Calculated properties

crystal, case, method, remark, passivation reaction energy (negative if exothermic) exchanging atoms with O2 molecules and H2 molecules (Fermi level at mid-gap of Si) [eV], "H2O passivation energy E_pass with 1/2 H2 evolved (E_F = E_v + E_g/2 of Si, exothermic if negative) [eV]"
Si dangling bond (backed by two O and one Si) with added OH near the interface of SiO2 on Si(110), 1.4 Å into the a-SiO2 from interface 1, HISS, "one site in one model; the site was built around H, so may be tight; a lower structure may be missing; not checked against measurements", -5.23, -2.47